Calculations on the reaction CH3CH(CH3)NCH* → CH3C(CH3)NCH* + H* on Ni/Si-terminated NiSi(111) with r2SCAN+rVV10//rev-vdW-DF2 (remark: the same calculation in rev-vdW-DF2 missed its lab check) yield an activation barrier from the adsorbed reactant of 1.05 eV.
With r²SCAN, we obtain for an O atom (bonded to 4 In; 2.38 Å from the defect) at an O vacancy (charge +2; the missing O was bonded to 4 In; nearest metals In at 2.2 Å, In at 2.2 Å, In at 2.7 Å, In at 3.4 Å and In at 3.7 Å) in amorphous In-Ga-Zn oxide (In:Ga:Zn = 4:1:1) (remark: not checked against measurements; a learned potential made the glass; includes a lasting rearrangement of the glass; without the cell's charged background, about 0.2 eV higher per unit of positive charge; with the core hole its sign may differ) an initial-state O 1s binding-energy shift (relative to its element's mean in the defect-free film) of -0.25 eV and an initial-state O 1s binding-energy shift (relative to the same atom without the defect) of 0.21 eV.
With CCSD(T)//ωB97X-D3(BJ), we obtain for the gas-phase dissociative ionization e⁻ + CHF2CF2CH2F → CHF2CF2CH2⁺ (rearranged) + F + 2 e⁻ (parent molecule: 1,1,2,2,3-pentafluoropropane) a thermochemical threshold energy at 0 K of 12.66 eV.
With RPBE + transition-state theory with r2SCAN vibrations, we obtain for aluminum-on-copper-site plus copper monovacancy pair in trigonal Cu₂Al₃ (P3̄m1) (remark: the same calculation in r2SCAN missed its lab check on diffusion in compounds; a lower path may exist) a log10 of the defect's own diffusion coefficient in cm²/s at 300 °C (in the basal plane) of -8.7.
With B3LYP-D4/C-PCM with no outer waters, we obtain for [Cu(HS)(H₂O)₄]⁺(aq) (square pyramidal, doublet; ligand, in any protonation state: sulfide) a bond length from Cu to HS of 2.293 Å, a shortest bond length from Cu to water of 2.054 Å and a longest bond length from Cu to water of 2.281 Å.
With transition-state theory with Eckart tunneling on ωB97M-V//ωB97X-D3(BJ), we obtain for the gas-phase formation of SiH(CH₃)₃ and BH₂Cl from SiCl(CH₃)₃ and BH₃ via ligand exchange (remark: not checked against measurements) a log10 of the rate constant in cm³ molecule⁻¹ s⁻¹ (100 °C, high-pressure limit) of -20.8, a log10 of the rate constant in cm³ molecule⁻¹ s⁻¹ (200 °C, high-pressure limit) of -19.2, a log10 of the rate constant in cm³ molecule⁻¹ s⁻¹ (300 °C, high-pressure limit) of -18.2 and a log10 of the rate constant in cm³ molecule⁻¹ s⁻¹ (400 °C, high-pressure limit) of -17.4.
With r2SCAN on HSE06 geometries, we obtain for P on Si's site next to interstitial C in 4H-SiC (P63mc) (4H polytype, charge +1, spin 1, on the hexagonal site of Si, about Cs symmetry, nucleus: C with 4 Si at 1.84 to 1.90 Å, 3.67 Å from the atom with the most spin, mean of 2 alike) a net spin on the atom (in its Voronoi cell) of 0.033 electrons.
Calculations on an antiparallel HfSe₂/GaSe heterobilayer with AbbA BaC stacking (HfSe₂ on top) (sites lettered from the bottom, anions in capitals, strained to a common lattice) with DFT-LDA (remark: not checked against measurements) yield an interlayer spacing between the facing atomic planes of 3.099 Å, an electrostatic potential step (vacuum above minus below) of -22.0 mV, an interlayer shear mode of rigid layers of 10.3 cm-1 and an interlayer breathing mode of rigid layers of 26.7 cm-1.
Calculations on a slab model of the monoclinic Hf₀.₅Zr₀.₅O₂ (1̄01) surface (P21/c, free-standing, 8 cation layers) (Hf and Zr in alternate planes, at +1.5% biaxial strain, bare) with one-shot HSE06 on r2SCAN+rVV10 orbitals and geometries (remark: not checked against measurements) yield a surface energy (mean of both faces, relative to the equally strained crystal) of 1.34 J/m2, an energy relative to the bulk monoclinic (P21/c) phase without strain of 401.9 meV per cation and an energy of the equally strained crystal that it was cut from relative to the bulk monoclinic (P21/c) phase without strain of 23.8 meV per cation.
With DFT-LDA, we obtain for anatase TiO2 with 1 Y for Ti and 1 Sb for Ti in 8 formula units (lowest arrangement found, stress-free, space group Cm, the ideal anatase cell's axes a ≤ b) (remark: not checked against measurements; functionals disagree on whether it's polar; includes local shifts around the defects) a mean polar displacement of Ti along a of 0.012 Å, a mean polar displacement of Ti along b of 0.000 Å and a mean polar displacement of Ti along c of 0.066 Å.
Calculations on an ordered monolayer of the phosphonic acid C10H6F17O3P (R-PO(OH)2 → RPO3* + H2, R = 1H,1H,2H,2H-perfluorodecyl) on bare Cu(111) (2.6 molecules per nm², 1 per cell) with rev-vdW-DF2 yield a number of gauche bonds in the tails of 0 per cell, a mean number of bonds to the surface of 4 per molecule and a mean bond length from the molecule's O to the surface's Cu of 2.04 Å.
With HSE06-D3(BJ)//r2SCAN+rVV10 with a ωB97M-V cluster correction, we obtain for the reaction H2O(g) → OH* + H* (dissociative adsorption) at the two atoms of the upper terrace's last dimer (bare Si and bare Si) on 2×1-reconstructed Si(001) with rebonded SB steps, otherwise H-terminated (4.73 nm² cell) (remark: not checked against measurements) an adsorption energy before reaction (negative if bound) of -0.73 eV and a reaction energy (from the separated reactants to the product) of -2.79 eV.